Calculated properties

antipolar o-ZrO2 (Pbca) with 6.25% Nd cation substitution compensated by 1.56% vacancies on the O sublattice, clamped to the polar phase's (001) plane at +2% biaxial strain, in its own lowest orientation, one quasi-random Zr30Nd2O63 cell / r2SCAN+rVV10 / mean Bader charge on Nd atoms 2.20 e / mean Bader charge on Zr atoms 2.68 e / mean Bader charge on O atoms -1.35 e